Simulation summary

Ruddlesden-Popper Sr3Mn2O7, neutral O vacancy defect (Vac_O) (site 3 of 3), 48-atom supercell, elemental reference states
functional: r2SCAN meta-GGA
remark: not the ground state
formation energy: 2.29 eV

MgC5P2H16O9Cl2 in P-1, neutral C vacancy defect (Vac_C) (site 3 of 5), cell size N_atoms = 70
functional: r²SCAN+D3(BJ)
largest shift of a host atom: 1.738 Å